amorphous-phase InGaZnO4, Zn atom (with a share of the trapped electrons; neighbours O at 2.02, 2.04 and 2.08 Å; nearest metal In at 2.63 Å; 2.39 Å from the defect) at interstitial H (charge -1; as a hydroxyl; nearest metals Ga at 2.2 Å, Zn at 2.4 Å, Ga at 2.4 Å, In at 2.9 Å and Ga at 3.0 Å) | HSE06 on r2SCAN geometries (remark: such values missed their lab check; a learned potential made the glass; metals trap two of the electrons, and in HSE06 such forms are almost never as stable as charge +1; includes a lasting rearrangement of the glass) | electric quadrupole interaction constant C_Q(⁶⁷Zn): 47.7 MHz | quadrupolar asymmetry parameter ηQ: 0.10
amorphous 2:1:3 indium-gallium-zinc oxide, Zn atom (bonded to 4 O; 3.66 Å from the defect) at an O vacancy (charge +2; the missing O was bonded to 2 In, 1 Ga and 1 Zn; nearest metals In at 2.2 Å, Ga at 2.3 Å, In at 2.3 Å, Zn at 2.9 Å and Zn at 3.4 Å) | LAK on r2SCAN geometries (remark: such values missed their lab check; a learned potential made the glass; includes a lasting rearrangement of the glass) | electric quadrupole interaction constant C_Q(⁶⁷Zn): 18.5 MHz
the 180° domain wall on (010) in polar orthorhombic (Pca21) Hf0.5Zr0.5O2, with the tetragonal pattern kept and the polar layers shifted by half a cell, cations ordered in planes that alternate along c, at +2% biaxial strain across the polar axis | r2SCAN+rVV10 (remark: not checked against measurements) | calculated bandgap energy (of a single domain, on the supercell's k-mesh): 4.49 eV | calculated bandgap energy (with the walls, on the supercell's k-mesh): 4.48 eV | valence band maximum relative to that of a single domain: 0.02 eV | conduction band edge energy referenced to the single-domain conduction band edge: 0.01 eV
tetragonal Ga8CoLu2 (P4/mmm), r2SCAN lattice parameters and atomic positions | r2SCAN + Boltzmann transport with a constant mean free path (remark: this method missed its lab check; so anisotropic that a polycrystal's value can lie far from the mean) | effective carrier density derived from the magnitude of the averaged Hall coefficient at 295 K: 2.17 ×10²² cm⁻³ | Hall mobility per nm of mean free path at 295 K: 2.06 cm²/Vs